Computed values

At the r²SCAN with HSE06 band edges level, a B monovacancy in CaSiB2O6 (R-3, no. 148) shows a transition level above valence band (+3/+2) of 0.11 eV, a transition level below conduction band (+3/+2) of 7.74 eV, a transition level above valence band (+2/+1) of 1.30 eV, a transition level below conduction band (+2/+1) of 6.55 eV, a transition level above valence band (+1/-1) of 2.99 eV and a transition level below conduction band (+1/-1) of 4.86 eV. At the r²SCAN+rVV10 with HSE06 band edges level, interstitial C in 2H-MoS2 (P63/mmc) shows a transition level above valence band (0/-1) of 0.68 eV, a transition level below conduction band (0/-1) of 0.79 eV, a transition level above valence band (-1/-2) of 1.10 eV and a transition level below conduction band (-1/-2) of 0.38 eV.